Computed values

According to r2SCAN+rVV10, BaPtBi (P63/mmc) has a heat of formation of -0.85 eV/atom.
At the r2SCAN+U+rVV10 level, BaMnIn₂I₆ (R3, #146) shows an unsigned quadrupole coupling constant (QCC) of Mn of 1.08 MHz and a highest ν_NQR(Mn) of 0.323 MHz.
At the DFT-r2SCAN level, Ti4Nb4Ir (I4/mmm) shows an Im ε_inter at ħω = 3 eV of 19 and an Im ε_inter at ħω = 5 eV of 11.
According to DFT-HSE06, C₂₈H₂₆N₄NiS₄ (P-1, #2) has a calculated energy band gap of 3.47 eV.
At the DFT-r2SCAN level, LiSrEuTeO₆ (Pc, #7) shows a magnetization of 0.57 T.
At the DFT-r2SCAN level, Fe₃Rh (Fm-3m, #225) shows an average volume per atom of 12.6 A^3/atom.
At the DFT-r2SCAN level, CePt₂Si₂ (P4/nmm, #129) shows a heat of formation of -1.18 eV/atom.
According to DFT-r2SCAN, TiVGa₂ (P4/mmm, #123) has a zz component of the Ti electric-field-gradient tensor in its principal axis system of 3.02 ×10²¹ V/m², a quadrupole asymmetry parameter for titanium of 0.00, an unsigned quadrupole coupling constant (QCC) of Ti of 18.0 MHz, a highest ν_NQR(Ti) of 3.86 MHz, a zz component of the V electric-field-gradient tensor in its principal axis system of 0.48 ×10²¹ V/m² and a quadrupole asymmetry parameter for vanadium of 0.00.
At the r2SCAN+rVV10 level, RhVTe₄ (Cm, #8) shows a mean atoms-in-molecules (AIM) charge on Rh of -0.23 e, a mean atoms-in-molecules (AIM) charge on V of 1.12 e and a mean atoms-in-molecules (AIM) charge on Te of -0.22 e.
At the r2SCAN+rVV10 level, C12H23NO4 (Cc) shows an average atomic basin volume of carbon from Bader analysis of 7.7 Å³, an average atomic basin volume of hydrogen from Bader analysis of 6.1 Å³, an average atomic basin volume of oxygen from Bader analysis of 17.3 Å³ and an average atomic basin volume of nitrogen from Bader analysis of 10.6 Å³.
At the DFT-r2SCAN level, Ir₂Ga₅ (C2/c, #15) shows an orbital-resolved DOS at E_F for Ir 5d (eV⁻¹ per Ir atom) of 0.17, an orbital-resolved DOS at E_F for Ga 4s (eV⁻¹ per Ga atom) of 0.031 and an orbital-resolved DOS at E_F for Ga 4p (eV⁻¹ per Ga atom) of 0.10.
According to DFT-r2SCAN, LaRhCuSn2 (P21/m) has a D(E_F) with spin-orbit interaction of 0.49 per eV per atom.
According to DFT-r2SCAN, CaRuO₃ (R-3c, #167) has a mean local plus induced spin moment per Ru atom of 1.99 μB.
At the DFT-r2SCAN level, TaW4Si10 (I4/mmm) shows a bulk resistivity times mean free path along the axis where the product is largest of 62.6 ×10⁻¹⁶ Ω m².
According to DFT-r2SCAN, Tb₃O₂(SeO₃)₂Cl (Pnma, #62) has an elastic stiffness constant C44 of 49.4 GPa, an elastic stiffness constant C55 of 27.1 GPa and an elastic stiffness constant C66 of 50.3 GPa.
According to r2SCAN+rVV10, RbBiMnTe3 (P21/m) has an occupied Mn 3d band center relative to the valence band maximum of -2.84 eV, a number of 5s electrons per tellurium atom in filled states of 1.8, an occupied Te 5s band center relative to the valence band maximum of -10.26 eV, a number of 5p electrons per tellurium atom in filled states of 4.7 and an occupied Te 5p band center relative to the valence band maximum of -1.71 eV.
According to r2SCAN+rVV10 shifted to the HSE06 gap, K₃Tb₃ThSe₈ (R-3m, #166) (remark: 4f levels left out) has a lowest photon energy with direct absorption coefficient α_dir ≥ 1 μm⁻¹ of 3.21 eV, a calculated onset–gap separation (E_onset − E_gap) of 0.46 eV, a lowest photon energy with direct absorption coefficient α_dir ≥ 10 μm⁻¹ of 3.44 eV, a coefficient of direct absorption for 589 nm light of 0.00 per μm and an ideal solar cell efficiency η (thickness L = 0.5 μm, direct absorption) of 2.5 %.
According to DFT-r2SCAN, the 121Sb Mössbauer spectrum of Sr2Pd4Sb3As (P-4m2) has a mean IS (vs. InSb) of 0.78 mm/s.
According to r2SCAN+rVV10, FrBiHgTe₃ (Cmcm, #63) has a mean atoms-in-molecules (AIM) charge on Fr of 0.78 e, a mean atoms-in-molecules (AIM) charge on Bi of 0.88 e, a mean atoms-in-molecules (AIM) charge on Hg of 0.08 e and a mean atoms-in-molecules (AIM) charge on Te of -0.58 e.
At the DFT-r2SCAN level, SrB₂S₄ (Cccm, #66) shows a first-order pressure coefficient of the electronic gap of -45.5 meV/GPa, a calculated band-gap deformation potential dE_g/d ln V of 2.10 eV, a calculated volume deformation potential of the minimum direct band gap of 2.04 eV and a bulk modulus −V(∂P/∂V) of 46.0 GPa.
According to DFT-r2SCAN, TiTaNb2 (P4/mmm) has a plasma energy of 6.57 eV, a r.m.s. Fermi speed of 4.26 ×10⁵ m/s, a figure of merit ρ_0λ of 5.28 ×10⁻¹⁶ Ω m², a lowest plasma frequency ω_p of 6.45 eV, a highest plasma frequency ω_p in any direction of 6.82 eV and a ρ_0λ along the best axis of 4.95 ×10⁻¹⁶ Ω m².
According to DFT-r2SCAN, Ti₄ZnBi (Cmmm, #65) has a heat of formation of -0.14 eV/atom.
At the r2SCAN+rVV10 level, Sr₃LaY₃Te₈ (R-3m, #166) shows a hyperbolic window width of 0.05 eV and a mean imaginary part of the interband dielectric function from 800 to 2500 nm of 0.81.
At the DFT-r2SCAN level, Ag₂CuAlO₄ (P2/m, #10) shows a convex hull distance ΔE_hull of 0.0 meV atom⁻¹, a cohesive energy of 4.42 eV/atom and a crystallographic density D_x of 6.78 g/cm³.